Relaxed structures from a DFT study of the etch step (*N)2(*NH)SiH + HF(g) + HF(g) → (*N)2(*NH)SiF + HF(g) + H2(g) (HF replacing H, with a second HF as the proton's relay) on β-Si3N4(0001) with 6.0 Si-H and 6.0 NH per nm²

They can include metastable forms, forms that only their symmetry keeps from distorting, and reference structures, such as a clean host or a free molecule. Many lattices were held, and may come from another functional. Learned potentials proposed many of the starting structures, and made any amorphous part.

A slab (2 F, 38 H, 60 N and 45 Si atoms), relaxed in r2SCAN+rVV10 with the first 60 atoms held:
145
Lattice="13.1581 0 0 -6.5791 11.3953 0 0 0 22.5" pbc="T T F"
H 10.907 0.976 6
H 6.859 1.361 6
H 1.971 1.461 6
H 4.328 4.775 6
H 0.28 5.159 6
H 8.55 5.26 6
H -2.251 8.573 6
H 6.859 8.958 6
H 1.971 9.058 6
H 4.546 1.866 6.36
H -0.657 2.727 6.36
H 9.269 3.005 6.359
H -2.033 5.664 6.36
H 5.922 6.525 6.36
H 2.689 6.803 6.359
H 4.546 9.463 6.36
H -0.657 10.323 6.36
H -3.89 10.602 6.359
N 8.772 0 7.197
Si 10.487 0.212 7.197
Si 7.731 1.379 7.197
Si 1.52 2.207 7.197
N -0.203 2.392 7.197
N 4.609 2.426 7.197
N 8.752 2.779 7.197
N 2.193 3.798 7.197
Si 3.908 4.011 7.197
Si 1.152 5.177 7.197
Si 8.099 6.006 7.197
N -1.97 6.225 7.197
N 6.376 6.191 7.197
N 2.173 6.577 7.197
N -4.386 7.597 7.197
Si -2.672 7.809 7.197
Si 7.731 8.975 7.197
Si 1.52 9.804 7.197
N -0.203 9.989 7.197
N 4.609 10.023 7.197
N -4.406 10.375 7.197
N 4.386 0 8.649
N 10.985 1.02 8.649
N 1.97 1.372 8.649
N 6.783 1.406 8.649
Si 5.059 1.591 8.649
Si -1.152 2.42 8.649
Si 9.251 3.586 8.649
N -2.193 3.799 8.649
N 4.406 4.818 8.649
N 0.203 5.205 8.649
N 8.549 5.171 8.649
Si -1.52 5.389 8.649
Si 5.427 6.218 8.649
Si 2.672 7.384 8.649
N 4.386 7.597 8.649
N -2.173 8.617 8.649
N 1.97 8.969 8.649
N 6.782 9.003 8.649
Si 5.059 9.188 8.649
Si -1.152 10.017 8.649
Si -3.908 11.183 8.649
N 8.771 0.001 10.109
Si 10.487 0.205 10.094
Si 7.737 1.385 10.095
Si 1.508 2.213 10.089
N -0.217 2.393 10.101
N 4.613 2.407 10.106
N 8.757 2.791 10.102
N 2.196 3.798 10.108
Si 3.911 3.999 10.094
Si 1.163 5.184 10.093
Si 8.091 6.009 10.092
N -1.962 6.212 10.105
N 6.365 6.195 10.1
N 2.184 6.59 10.103
N -4.385 7.597 10.108
Si -2.669 7.797 10.093
Si 7.741 8.981 10.087
Si 1.51 9.81 10.093
N -0.221 9.991 10.106
N 4.616 10.013 10.102
N -4.399 10.389 10.11
N 10.961 1.025 11.531
N 1.981 1.393 11.529
N 6.785 1.379 11.533
N 4.395 4.822 11.528
N 0.218 5.188 11.531
N 8.57 5.186 11.528
N -2.201 8.621 11.536
N 1.986 8.99 11.53
N 6.791 8.986 11.521
Si 5.069 1.587 11.574
Si -1.153 2.402 11.573
Si 9.248 3.595 11.566
Si -1.495 5.38 11.565
Si 5.423 6.208 11.563
Si 2.666 7.403 11.566
Si 5.072 9.191 11.566
Si -1.16 10.002 11.572
Si -3.934 11.204 11.577
N -2.189 3.794 11.675
N 4.39 7.599 11.676
N -2.21 11.385 11.709
N -0.131 2.359 12.947
N 8.697 2.742 12.95
N 6.447 6.174 12.942
N 4.617 10.096 12.95
Si 10.479 0.259 13.009
Si 7.702 1.347 13.005
Si 1.575 2.229 12.996
N 4.603 2.496 12.952
Si 3.905 4.063 13.004
Si 1.123 5.162 13.01
Si 8.15 5.985 13.001
N -1.955 6.277 12.956
N 2.118 6.556 12.951
Si -2.66 7.829 13.003
Si 7.686 8.891 12.989
Si 1.567 9.794 13.006
N -0.142 9.954 12.953
N -4.532 10.374 13.016
N 8.774 0 13.149
N 2.204 3.823 13.138
N -4.363 7.59 13.141
H -3.783 10.353 13.709
H 4.544 1.946 13.8
H -0.57 2.622 13.825
H 9.228 2.951 13.788
H -1.971 5.729 13.808
H 5.984 6.458 13.797
H 2.609 6.804 13.802
H 4.637 9.57 13.815
H -0.589 10.29 13.797
H 2.078 1.444 14.139
H 6.756 8.862 14.13
H 10.945 1.048 14.166
H 6.784 1.357 14.165
H 4.381 4.846 14.165
H 0.215 5.167 14.173
H 8.589 5.194 14.168
H -2.21 8.636 14.161
H 2.012 8.996 14.167
H -5.611 11.096 14.235
F -6.116 11.22 15.054
H -0.013 1.288 15.576
F -0.296 2.148 15.843

A slab (2 F, 38 H, 60 N and 45 Si atoms), relaxed in r2SCAN+rVV10 with the first 60 atoms held:
145
Lattice="13.1581 0 0 -6.5791 11.3953 0 0 0 22.5" pbc="T T F"
H 10.907 0.976 6
H 6.859 1.361 6
H 1.971 1.461 6
H 4.328 4.775 6
H 0.28 5.159 6
H 8.55 5.26 6
H -2.251 8.573 6
H 6.859 8.958 6
H 1.971 9.058 6
H 4.546 1.866 6.36
H -0.657 2.727 6.36
H 9.269 3.005 6.359
H -2.033 5.664 6.36
H 5.922 6.525 6.36
H 2.689 6.803 6.359
H 4.546 9.463 6.36
H -0.657 10.323 6.36
H -3.89 10.602 6.359
N 8.772 0 7.197
Si 10.487 0.212 7.197
Si 7.731 1.379 7.197
Si 1.52 2.207 7.197
N -0.203 2.392 7.197
N 4.609 2.426 7.197
N 8.752 2.779 7.197
N 2.193 3.798 7.197
Si 3.908 4.011 7.197
Si 1.152 5.177 7.197
Si 8.099 6.006 7.197
N -1.97 6.225 7.197
N 6.376 6.191 7.197
N 2.173 6.577 7.197
N -4.386 7.597 7.197
Si -2.672 7.809 7.197
Si 7.731 8.975 7.197
Si 1.52 9.804 7.197
N -0.203 9.989 7.197
N 4.609 10.023 7.197
N -4.406 10.375 7.197
N 4.386 0 8.649
N 10.985 1.02 8.649
N 1.97 1.372 8.649
N 6.783 1.406 8.649
Si 5.059 1.591 8.649
Si -1.152 2.42 8.649
Si 9.251 3.586 8.649
N -2.193 3.799 8.649
N 4.406 4.818 8.649
N 0.203 5.205 8.649
N 8.549 5.171 8.649
Si -1.52 5.389 8.649
Si 5.427 6.218 8.649
Si 2.672 7.384 8.649
N 4.386 7.597 8.649
N -2.173 8.617 8.649
N 1.97 8.969 8.649
N 6.782 9.003 8.649
Si 5.059 9.188 8.649
Si -1.152 10.017 8.649
Si -3.908 11.183 8.649
N 8.772 -0.001 10.107
Si 10.487 0.2 10.092
Si 7.739 1.385 10.094
Si 1.511 2.212 10.089
N -0.217 2.389 10.103
N 4.614 2.414 10.104
N 8.761 2.791 10.102
N 2.191 3.798 10.112
Si 3.91 4.002 10.093
Si 1.16 5.187 10.094
Si 8.089 6.011 10.093
N -1.963 6.211 10.102
N 6.361 6.191 10.102
N 2.181 6.591 10.103
N -4.385 7.598 10.108
Si -2.669 7.799 10.094
Si 7.739 8.982 10.094
Si 1.508 9.808 10.093
N -0.219 9.99 10.102
N 4.617 10.011 10.102
N -4.402 10.393 10.105
N 10.961 1.02 11.531
N 1.985 1.394 11.543
N 6.794 1.385 11.532
N 4.374 4.83 11.528
N 0.213 5.185 11.534
N 8.563 5.19 11.531
N -2.194 8.619 11.532
N 1.979 8.989 11.532
N 6.792 8.979 11.531
Si 5.079 1.594 11.57
Si -1.171 2.404 11.56
Si 9.24 3.602 11.566
Si -1.504 5.39 11.566
Si 5.417 6.206 11.565
Si 2.665 7.405 11.566
Si 5.079 9.189 11.567
Si -1.161 10.004 11.568
Si -3.91 11.192 11.571
N 4.387 0.003 11.673
N -2.194 3.799 11.677
N 4.386 7.6 11.677
N -0.152 2.364 12.948
N 4.612 2.5 12.947
N 8.7 2.742 12.949
N 6.433 6.159 12.948
N -1.975 6.289 12.949
N 4.608 10.091 12.95
N -4.455 10.331 12.947
Si 10.474 0.253 13.007
Si 7.702 1.349 13.007
Si 1.538 2.246 12.957
Si 3.908 4.057 13.008
Si 1.121 5.165 13.008
Si 8.139 5.994 13.006
N 2.12 6.55 12.952
Si -2.683 7.851 13.006
Si 7.703 8.942 13.006
Si 1.557 9.795 13.008
N -0.147 9.967 12.953
N 8.772 0 13.155
N 2.193 3.807 13.159
N 8.772 7.594 13.153
H 4.709 2.022 13.836
H -0.598 2.721 13.785
H 9.186 2.993 13.801
H -2.026 5.735 13.795
H 5.973 6.455 13.8
H 2.62 6.79 13.8
H 4.577 9.541 13.8
H -0.598 10.317 13.79
H -4 10.612 13.808
H 10.948 1.043 14.165
H 6.786 1.365 14.167
H 4.363 4.85 14.165
H 0.207 5.169 14.17
H 8.583 5.192 14.166
H -2.207 8.626 14.169
H 2.007 8.995 14.166
H 6.786 8.959 14.166
F 1.985 1.408 14.28
H 3.074 1.971 15.407
H -2.118 10.521 15.537
H -2.044 11.241 15.725
F 3.847 2.232 15.87

A slab (2 F, 38 H, 60 N and 45 Si atoms), relaxed in r2SCAN+rVV10 with the first 60 atoms held:
145
Lattice="13.1581 0 0 -6.5791 11.3953 0 0 0 22.5" pbc="T T F"
H 10.907 0.976 6
H 6.859 1.361 6
H 1.971 1.461 6
H 4.328 4.775 6
H 0.28 5.159 6
H 8.55 5.26 6
H -2.251 8.573 6
H 6.859 8.958 6
H 1.971 9.058 6
H 4.546 1.866 6.36
H -0.657 2.727 6.36
H 9.269 3.005 6.359
H -2.033 5.664 6.36
H 5.922 6.525 6.36
H 2.689 6.803 6.359
H 4.546 9.463 6.36
H -0.657 10.323 6.36
H -3.89 10.602 6.359
N 8.772 0 7.197
Si 10.487 0.212 7.197
Si 7.731 1.379 7.197
Si 1.52 2.207 7.197
N -0.203 2.392 7.197
N 4.609 2.426 7.197
N 8.752 2.779 7.197
N 2.193 3.798 7.197
Si 3.908 4.011 7.197
Si 1.152 5.177 7.197
Si 8.099 6.006 7.197
N -1.97 6.225 7.197
N 6.376 6.191 7.197
N 2.173 6.577 7.197
N -4.386 7.597 7.197
Si -2.672 7.809 7.197
Si 7.731 8.975 7.197
Si 1.52 9.804 7.197
N -0.203 9.989 7.197
N 4.609 10.023 7.197
N -4.406 10.375 7.197
N 4.386 0 8.649
N 10.985 1.02 8.649
N 1.97 1.372 8.649
N 6.783 1.406 8.649
Si 5.059 1.591 8.649
Si -1.152 2.42 8.649
Si 9.251 3.586 8.649
N -2.193 3.799 8.649
N 4.406 4.818 8.649
N 0.203 5.205 8.649
N 8.549 5.171 8.649
Si -1.52 5.389 8.649
Si 5.427 6.218 8.649
Si 2.672 7.384 8.649
N 4.386 7.597 8.649
N -2.173 8.617 8.649
N 1.97 8.969 8.649
N 6.782 9.003 8.649
Si 5.059 9.188 8.649
Si -1.152 10.017 8.649
Si -3.908 11.183 8.649
N 8.773 0 10.108
Si 10.489 0.2 10.094
Si 7.741 1.384 10.093
Si 1.508 2.211 10.093
N -0.218 2.39 10.103
N 4.615 2.413 10.102
N 8.76 2.791 10.103
N 2.193 3.798 10.128
Si 3.91 3.998 10.091
Si 1.161 5.187 10.092
Si 8.089 6.01 10.094
N -1.962 6.212 10.103
N 6.36 6.188 10.103
N 2.181 6.59 10.103
N -4.386 7.597 10.108
Si -2.67 7.799 10.094
Si 7.738 8.983 10.094
Si 1.51 9.808 10.095
N -0.218 9.989 10.102
N 4.618 10.011 10.102
N -4.402 10.392 10.104
N 10.964 1.018 11.534
N 1.989 1.397 11.535
N 6.792 1.385 11.531
N 4.378 4.823 11.527
N 0.211 5.173 11.529
N 8.561 5.19 11.533
N -2.197 8.618 11.532
N 1.983 8.989 11.532
N 6.792 8.984 11.532
Si 5.079 1.584 11.562
Si -1.166 2.403 11.565
Si 9.237 3.601 11.569
Si -1.508 5.386 11.567
Si 5.418 6.21 11.567
Si 2.665 7.404 11.569
Si 5.077 9.189 11.568
Si -1.159 9.999 11.567
Si -3.913 11.195 11.569
N 10.962 3.796 11.678
N 4.387 7.599 11.671
N -2.193 11.393 11.675
N -0.144 2.37 12.948
N 4.596 2.485 12.941
N -1.972 6.289 12.95
N 2.128 6.54 12.946
Si 10.474 0.25 13.009
Si 7.7 1.344 13.007
Si 1.553 2.178 13.009
N 8.693 2.741 12.95
Si 3.927 4.057 13.002
Si 1.107 5.179 13.001
Si 8.136 5.996 13.008
N 6.43 6.161 12.951
Si -2.684 7.849 13.006
Si 7.699 8.945 13.009
Si 1.56 9.789 13.012
N -0.146 9.959 12.95
N 4.603 10.085 12.953
N -4.462 10.342 12.952
N -4.387 7.597 13.153
N 2.192 11.393 13.154
N 2.194 3.804 13.253
H 4.591 1.951 13.801
H -0.604 2.667 13.8
H 9.187 2.985 13.801
H -2.016 5.738 13.798
H 5.968 6.466 13.801
H 2.578 6.785 13.826
H 4.538 9.523 13.794
H -0.607 10.245 13.805
H -3.956 10.573 13.799
H 10.946 1.041 14.166
H 1.997 1.391 14.176
H 6.78 1.362 14.164
H 4.401 4.828 14.162
H 0.198 5.177 14.164
H 8.583 5.194 14.167
H -2.213 8.635 14.166
H 2.003 8.986 14.168
H 6.784 8.962 14.168
H 2.231 3.881 14.821
F 2.288 4.017 15.814
F 2.974 6.451 15.82
H 2.738 5.537 15.933

A slab (2 F, 38 H, 60 N and 45 Si atoms), relaxed in r2SCAN+rVV10 with the first 60 atoms held:
145
Lattice="13.1581 0 0 -6.5791 11.3953 0 0 0 22.5" pbc="T T F"
H 10.907 0.976 6
H 6.859 1.361 6
H 1.971 1.461 6
H 4.328 4.775 6
H 0.28 5.159 6
H 8.55 5.26 6
H -2.251 8.573 6
H 6.859 8.958 6
H 1.971 9.058 6
H 4.546 1.866 6.36
H -0.657 2.727 6.36
H 9.269 3.005 6.359
H -2.033 5.664 6.36
H 5.922 6.525 6.36
H 2.689 6.803 6.359
H 4.546 9.463 6.36
H -0.657 10.323 6.36
H -3.89 10.602 6.359
N 8.772 0 7.197
Si 10.487 0.212 7.197
Si 7.731 1.379 7.197
Si 1.52 2.207 7.197
N -0.203 2.392 7.197
N 4.609 2.426 7.197
N 8.752 2.779 7.197
N 2.193 3.798 7.197
Si 3.908 4.011 7.197
Si 1.152 5.177 7.197
Si 8.099 6.006 7.197
N -1.97 6.225 7.197
N 6.376 6.191 7.197
N 2.173 6.577 7.197
N -4.386 7.597 7.197
Si -2.672 7.809 7.197
Si 7.731 8.975 7.197
Si 1.52 9.804 7.197
N -0.203 9.989 7.197
N 4.609 10.023 7.197
N -4.406 10.375 7.197
N 4.386 0 8.649
N 10.985 1.02 8.649
N 1.97 1.372 8.649
N 6.783 1.406 8.649
Si 5.059 1.591 8.649
Si -1.152 2.42 8.649
Si 9.251 3.586 8.649
N -2.193 3.799 8.649
N 4.406 4.818 8.649
N 0.203 5.205 8.649
N 8.549 5.171 8.649
Si -1.52 5.389 8.649
Si 5.427 6.218 8.649
Si 2.672 7.384 8.649
N 4.386 7.597 8.649
N -2.173 8.617 8.649
N 1.97 8.969 8.649
N 6.782 9.003 8.649
Si 5.059 9.188 8.649
Si -1.152 10.017 8.649
Si -3.908 11.183 8.649
Si 10.487 0.198 10.093
Si 7.742 1.385 10.092
Si 1.513 2.212 10.097
N -0.216 2.386 10.104
N 4.613 2.415 10.104
N 8.759 2.791 10.102
N 2.194 3.799 10.105
Si 3.908 4.005 10.091
Si 1.16 5.184 10.091
Si 8.089 6.012 10.093
N -1.96 6.214 10.102
N 6.36 6.189 10.104
N 2.183 6.587 10.103
N -4.384 7.598 10.107
Si -2.668 7.8 10.095
Si 7.74 8.982 10.095
Si 1.507 9.803 10.097
N -0.218 9.99 10.102
N 4.617 10.008 10.105
N -4.403 10.391 10.102
N 2.191 11.392 10.112
N 10.959 1.019 11.531
N 2.006 1.401 11.543
N 6.798 1.398 11.539
Si 5.085 1.575 11.547
N 4.382 4.819 11.534
N 0.213 5.176 11.529
N 8.56 5.191 11.531
N -2.191 8.618 11.534
N 1.97 8.978 11.539
N 6.799 8.983 11.536
N 4.385 0.003 11.647
Si -1.172 2.407 11.559
Si 9.242 3.606 11.563
Si -1.502 5.389 11.566
Si 5.42 6.204 11.57
Si 2.665 7.395 11.57
Si 5.085 9.185 11.569
Si -1.161 10.003 11.568
Si -3.915 11.194 11.567
N 10.961 3.802 11.665
N 4.388 7.596 11.68
N -0.169 2.368 12.944
N 8.703 2.743 12.946
N -1.97 6.288 12.949
N 2.132 6.514 12.946
Si 10.487 0.245 13.007
Si 7.732 1.334 13.004
Si 1.525 2.173 13.021
N 4.665 2.468 13.021
Si 3.874 4.053 13.004
Si 1.124 5.127 12.999
Si 8.145 6 13.007
N 6.436 6.149 12.954
Si -2.676 7.852 13.014
Si 7.714 8.956 13.013
Si 1.547 9.788 13.013
N -0.153 9.994 12.955
N 4.618 10.084 12.952
N -4.443 10.345 12.956
N 2.192 3.766 13.133
N -4.382 7.599 13.153
N 2.206 11.381 13.154
H 5.544 2.654 13.516
H -0.643 2.6 13.808
H 9.175 3.007 13.803
H -1.996 5.741 13.801
H 5.981 6.463 13.803
H 2.59 6.786 13.808
H 4.589 9.536 13.804
H -0.613 10.373 13.779
H -3.928 10.603 13.794
H 4.309 1.4 13.982
H 10.951 1.032 14.169
H 1.924 1.383 14.192
H 6.822 1.373 14.167
H 4.386 4.805 14.162
H 0.222 5.136 14.168
H 8.593 5.194 14.164
H -2.2 8.632 14.172
H 1.99 8.981 14.171
H 6.794 8.967 14.17
F 4.261 0.666 14.714
H 4.854 1.733 15.794
F 5.233 2.521 16.151

A slab (2 F, 38 H, 60 N and 45 Si atoms), relaxed in r2SCAN+rVV10 with the first 60 atoms held:
145
Lattice="13.1581 0 0 -6.5791 11.3953 0 0 0 22.5" pbc="T T F"
H 10.907 0.976 6
H 6.859 1.361 6
H 1.971 1.461 6
H 4.328 4.775 6
H 0.28 5.159 6
H 8.55 5.26 6
H -2.251 8.573 6
H 6.859 8.958 6
H 1.971 9.058 6
H 4.546 1.866 6.36
H -0.657 2.727 6.36
H 9.269 3.005 6.359
H -2.033 5.664 6.36
H 5.922 6.525 6.36
H 2.689 6.803 6.359
H 4.546 9.463 6.36
H -0.657 10.323 6.36
H -3.89 10.602 6.359
N 8.772 0 7.197
Si 10.487 0.212 7.197
Si 7.731 1.379 7.197
Si 1.52 2.207 7.197
N -0.203 2.392 7.197
N 4.609 2.426 7.197
N 8.752 2.779 7.197
N 2.193 3.798 7.197
Si 3.908 4.011 7.197
Si 1.152 5.177 7.197
Si 8.099 6.006 7.197
N -1.97 6.225 7.197
N 6.376 6.191 7.197
N 2.173 6.577 7.197
N -4.386 7.597 7.197
Si -2.672 7.809 7.197
Si 7.731 8.975 7.197
Si 1.52 9.804 7.197
N -0.203 9.989 7.197
N 4.609 10.023 7.197
N -4.406 10.375 7.197
N 4.386 0 8.649
N 10.985 1.02 8.649
N 1.97 1.372 8.649
N 6.783 1.406 8.649
Si 5.059 1.591 8.649
Si -1.152 2.42 8.649
Si 9.251 3.586 8.649
N -2.193 3.799 8.649
N 4.406 4.818 8.649
N 0.203 5.205 8.649
N 8.549 5.171 8.649
Si -1.52 5.389 8.649
Si 5.427 6.218 8.649
Si 2.672 7.384 8.649
N 4.386 7.597 8.649
N -2.173 8.617 8.649
N 1.97 8.969 8.649
N 6.782 9.003 8.649
Si 5.059 9.188 8.649
Si -1.152 10.017 8.649
Si -3.908 11.183 8.649
N 8.771 0 10.109
Si 10.487 0.202 10.094
Si 7.737 1.385 10.095
Si 1.505 2.209 10.093
N -0.22 2.392 10.102
N 4.613 2.409 10.104
N 8.759 2.79 10.101
N 2.195 3.794 10.111
Si 3.912 3.997 10.095
Si 1.164 5.183 10.093
Si 8.089 6.01 10.093
N -1.963 6.211 10.104
N 6.362 6.197 10.103
N 2.185 6.589 10.104
N -4.387 7.599 10.111
Si -2.669 7.798 10.093
Si 7.741 8.986 10.09
Si 1.509 9.809 10.095
N -0.218 9.987 10.101
N 4.618 10.011 10.103
N -4.398 10.39 10.103
N 10.963 1.018 11.533
N 1.958 1.379 11.538
N 6.789 1.387 11.533
N 4.393 4.815 11.535
N 0.217 5.186 11.529
N 8.566 5.189 11.529
N -2.193 8.614 11.538
N 1.976 8.99 11.536
N 6.798 9.009 11.535
Si 5.074 1.588 11.572
Si -1.162 2.401 11.567
Si 9.243 3.599 11.565
Si -1.496 5.378 11.561
Si 5.417 6.204 11.567
Si 2.664 7.406 11.568
Si 5.075 9.193 11.571
Si -1.156 10.002 11.568
Si -3.916 11.208 11.563
N 10.966 3.794 11.671
N 4.389 7.601 11.678
N -2.198 11.388 11.667
N 8.699 2.743 12.947
N 6.443 6.179 12.946
Si 10.468 0.255 13.009
Si 7.695 1.352 13.013
Si 1.56 2.218 13.006
N -0.147 2.368 12.951
N 4.587 2.473 12.956
Si 3.904 4.042 13.009
Si 1.126 5.158 13.004
Si 8.145 5.989 13.004
N -1.958 6.267 12.955
N 2.119 6.552 12.951
Si -2.655 7.82 13.005
Si 7.711 8.916 12.996
Si 1.548 9.798 13.012
N -0.156 9.974 12.959
N 4.606 10.092 12.956
N -4.406 10.332 13.006
N 2.196 3.813 13.142
N -4.365 7.589 13.148
N 8.767 0.002 13.154
H -3.53 10.146 13.499
H 4.514 1.894 13.789
H -0.607 2.678 13.799
H 9.194 2.987 13.797
H -1.987 5.714 13.803
H 5.977 6.448 13.804
H 2.608 6.8 13.803
H 4.54 9.532 13.797
H -0.61 10.352 13.786
H 6.792 8.958 14.149
H 10.941 1.045 14.166
H 2.013 1.448 14.168
H 6.784 1.376 14.172
H 4.376 4.832 14.167
H 0.213 5.168 14.167
H 8.584 5.193 14.168
H -2.204 8.627 14.161
H 2.001 8.996 14.169
H -4.779 10.884 14.537
F 4.36 0.102 15.104
H -3.101 11.329 15.418
F -4.654 10.932 15.51

A slab (2 F, 38 H, 60 N and 45 Si atoms), relaxed in r2SCAN+rVV10 with the first 60 atoms held:
145
Lattice="13.1581 0 0 -6.5791 11.3953 0 0 0 22.5" pbc="T T F"
H 10.907 0.976 6
H 6.859 1.361 6
H 1.971 1.461 6
H 4.328 4.775 6
H 0.28 5.159 6
H 8.55 5.26 6
H -2.251 8.573 6
H 6.859 8.958 6
H 1.971 9.058 6
H 4.546 1.866 6.36
H -0.657 2.727 6.36
H 9.269 3.005 6.359
H -2.033 5.664 6.36
H 5.922 6.525 6.36
H 2.689 6.803 6.359
H 4.546 9.463 6.36
H -0.657 10.323 6.36
H -3.89 10.602 6.359
N 8.772 0 7.197
Si 10.487 0.212 7.197
Si 7.731 1.379 7.197
Si 1.52 2.207 7.197
N -0.203 2.392 7.197
N 4.609 2.426 7.197
N 8.752 2.779 7.197
N 2.193 3.798 7.197
Si 3.908 4.011 7.197
Si 1.152 5.177 7.197
Si 8.099 6.006 7.197
N -1.97 6.225 7.197
N 6.376 6.191 7.197
N 2.173 6.577 7.197
N -4.386 7.597 7.197
Si -2.672 7.809 7.197
Si 7.731 8.975 7.197
Si 1.52 9.804 7.197
N -0.203 9.989 7.197
N 4.609 10.023 7.197
N -4.406 10.375 7.197
N 4.386 0 8.649
N 10.985 1.02 8.649
N 1.97 1.372 8.649
N 6.783 1.406 8.649
Si 5.059 1.591 8.649
Si -1.152 2.42 8.649
Si 9.251 3.586 8.649
N -2.193 3.799 8.649
N 4.406 4.818 8.649
N 0.203 5.205 8.649
N 8.549 5.171 8.649
Si -1.52 5.389 8.649
Si 5.427 6.218 8.649
Si 2.672 7.384 8.649
N 4.386 7.597 8.649
N -2.173 8.617 8.649
N 1.97 8.969 8.649
N 6.782 9.003 8.649
Si 5.059 9.188 8.649
Si -1.152 10.017 8.649
Si -3.908 11.183 8.649
N 8.774 0.003 10.111
Si 10.491 0.199 10.092
Si 7.74 1.389 10.096
Si 1.506 2.211 10.09
N -0.22 2.392 10.103
N 4.611 2.412 10.103
N 8.765 2.791 10.104
N 2.191 3.797 10.112
Si 3.909 4 10.092
Si 1.16 5.185 10.094
Si 8.09 6.008 10.095
N -1.96 6.213 10.102
N 6.363 6.19 10.101
N 2.182 6.589 10.104
N -4.386 7.596 10.109
Si -2.67 7.798 10.095
Si 7.74 8.981 10.094
Si 1.508 9.812 10.092
N -0.22 9.993 10.104
N 4.617 10.009 10.102
N -4.399 10.388 10.103
N 10.984 1.007 11.538
N 1.957 1.382 11.535
N 6.791 1.398 11.535
N 4.383 4.824 11.529
N 0.215 5.189 11.537
N 8.562 5.186 11.533
N -2.194 8.612 11.536
N 1.979 8.989 11.529
N 6.794 8.985 11.533
Si 5.076 1.59 11.567
Si -1.169 2.4 11.563
Si 9.246 3.6 11.572
Si -1.505 5.393 11.568
Si 5.421 6.206 11.564
Si 2.67 7.41 11.561
Si 5.08 9.189 11.567
Si -1.167 9.999 11.568
Si -3.919 11.193 11.571
N 4.381 0.001 11.679
N -2.184 3.797 11.668
N 4.39 7.6 11.672
N 4.586 2.49 12.946
N 6.433 6.163 12.947
Si 10.457 0.243 13.005
Si 7.706 1.36 13.009
Si 1.582 2.22 12.995
N -0.165 2.412 13.005
N 8.724 2.736 12.956
Si 3.899 4.059 13.003
Si 1.134 5.185 13.005
Si 8.14 5.988 13.013
N -1.981 6.273 12.959
N 2.131 6.565 12.954
Si -2.681 7.837 13.012
Si 7.702 8.939 13.009
Si 1.549 9.791 13.004
N -0.155 9.954 12.952
N 4.601 10.084 12.951
N -4.464 10.339 12.956
N 2.19 3.821 13.148
N 2.178 11.391 13.14
N 8.773 7.592 13.155
H -0.445 3.257 13.506
H 4.578 1.95 13.803
H 9.263 2.96 13.789
H -2.078 5.691 13.786
H 5.976 6.477 13.795
H 2.623 6.816 13.803
H 4.561 9.532 13.799
H -0.612 10.26 13.802
H -3.952 10.566 13.8
H 2.007 1.404 14.148
H 10.896 1.022 14.167
H 6.787 1.374 14.168
H 4.37 4.837 14.168
H 0.211 5.173 14.161
H 8.575 5.187 14.172
H -2.212 8.63 14.168
H 1.998 8.998 14.168
H 6.783 8.955 14.167
H -0.444 1.795 14.545
F 10.907 3.713 15.123
H -1.666 3.031 15.432
F -0.545 1.881 15.516
